1. CdLa3Y2 [P4/mmm, no. 123]: PBEsol volume 31.7 Å³ per atom
2. Hf2NbN [Cmmm, no. 65]: PBEsol density of states within about 0.2 eV of the Fermi level 0.503 states/eV per atom, mean Fermi velocity 3.560 10⁵ m/s, Drude plasma energy (mean over directions) 3.814 eV, resistivity times mean free path, ρλ (mean over directions) 15.37 10⁻¹⁶ Ω m²